Computed values

Crystal & System & Theory & Remark & Result \\
\hline
low-density amorphous InGaZnO$_4$ (5.53 g/cm³) & In atom (neighbours O at 2.10, 2.11, 2.11, 2.15 and 2.23 Å; nearest metal Zn at 3.03 Å; 5.03 Å from the defect) at an O vacancy (charge +1; the missing O was bonded to 3 In and 1 Ga; nearest metals In at 1.8 Å, Ga at 2.0 Å, In at 2.5 Å, In at 2.6 Å and Zn at 3.2 Å) & HSE06 on r2SCAN geometries & a learned potential made the glass; this form is never the stable one in HSE06 & s-projected atomic spin population (PAW sphere) 0.005 electrons; spin-up minus spin-down p occupancy of the atom's PAW sphere 0.003 electrons; d component of the site-projected spin magnetisation (PAW sphere) 0.001 electrons \\
the gas-phase dissociative electron attachment e⁻ + Ru(CO)(NH3) → Ru(CO)⁻ + NH3 & - & r2SCAN-D4//ωB97X-D3(BJ) & not checked against measurements & thermodynamic threshold (T = 0 K) 0.05 eV \\
N on O's site in amorphous In-Ga-Zn oxide (In:Ga:Zn = 5:1:3) & at an O site originally bonded to Ga at 1.79 Å, Zn at 1.88 Å, In at 2.10 Å & DD-PBE0 & a learned potential made the glass; not checked against measurements, and a related check on crystals missed; a single hole may be bound too weakly; one site in one model & effective Hubbard correlation energy U of the defect 0.13 eV \\
In$_2$O$_3$ in the amorphous phase & In atom (bonded to 6 O at 2.09 to 2.44 Å), melt-quench model no. 4, without defects & r²SCAN & such values missed their lab check, which had only other elements; a learned potential made the glass & C_Q(¹¹⁵In) 235 MHz; electric-field-gradient (EFG) asymmetry η 0.40 \\